Computed values

Within r2SCAN meta-GGA, Ca$_2$Au$_3$ZnGa$_4$ (P$\bar{4}$m2) is found to have a DOS at E$_F$ of 0.40 per eV per atom.

Within r2SCAN meta-GGA, CuV$_2$Se$_2$S$_2$ (F$\bar{4}$3m) is found to have a DOS at E$_F$ of 0.21 per eV per atom.